DFT results

DFT (PBEsol) run on Ta₃GeSi₅ in C2 finished: density of states N(E) averaged over approximately EF ± 0.2 eV = 0.366 states/eV per atom
DFT-LDA run on α-titanium(III) bromide, sheet, 1 layer finished: density of states N(E) averaged over approximately EF ± 0.2 eV = 0.752 states/eV per atom, spin polarisation of the electronic states near the Fermi level = 99.91 %, highest spin moment of any atom = 1.059 μ_B
DFT (PBEsol) run on TiN (titanium(III) nitride), (001) surface, 10.5 Å film finished: density of states N(E) averaged over approximately EF ± 0.2 eV = 0.410 states/eV per atom
DFT (PBEsol) run on TaNbCN in R3m, (11-20) surface, 7.8 Å film finished: density of states N(E) averaged over approximately EF ± 0.2 eV = 0.420 states/eV per atom
DFT-LDA run on TiMoSi₂ in P-6m2, (010) surface, 5.8 Å film finished: density of states N(E) averaged over approximately EF ± 0.2 eV = 1.008 states/eV per atom
DFT (PBEsol) run on Pt₂AgCu₄Al₃ in Cm finished: density of states N(E) averaged over approximately EF ± 0.2 eV = 0.387 states/eV per atom
DFT (PBE) run on MgPb in P4/mmm, (110) surface, 7.8 Å film finished: density of states N(E) averaged over approximately EF ± 0.2 eV = 0.588 states/eV per atom
rVV10 run on rock salt zirconium(III) nitride in Fm-3m, (001) surface, 6.8 Å film finished: density of states N(E) averaged over approximately EF ± 0.2 eV = 0.362 states/eV per atom
DFT (PBE) run on RuIr in P-6m2, (11-20) surface, 8.2 Å film finished: density of states N(E) averaged over approximately EF ± 0.2 eV = 1.570 states/eV per atom
DFT (PBE) run on Ir2AlSi2 in P-3m1 finished: density of states N(E) averaged over approximately EF ± 0.2 eV = 0.207 states/eV per atom
DFT (PBEsol) run on HfTiGa₂As₂ in C2, (100) surface, 6.7 Å film finished: density of states N(E) averaged over approximately EF ± 0.2 eV = 0.683 states/eV per atom
DFT (PBEsol) run on delafossite PdCoO2 in R-3m (remark: doubtful) finished: density of states N(E) averaged over approximately EF ± 0.2 eV = 0.194 states/eV per atom
DFT (PBEsol) run on ZrTi4N5 in Immm, (001) surface, 22.7 Å film finished: density of states N(E) averaged over approximately EF ± 0.2 eV = 0.435 states/eV per atom
DFT (PBE) run on Hf₂Ge, (101) film, about 8 Å thick, with Al for the outermost Hf finished: density of states N(E) averaged over approximately EF ± 0.2 eV = 0.411 states/eV per atom
revPBE+D3(BJ) run on SrBi3 in Pm-3m, (111) surface, 5.8 Å film finished: density of states N(E) averaged over approximately EF ± 0.2 eV = 0.624 states/eV per atom
DFT-LDA run on fluorite-type Al₂Cu finished: density of states N(E) averaged over approximately EF ± 0.2 eV = 0.282 states/eV per atom, avg. Fermi velocity vF = 11.44 10⁵ m/s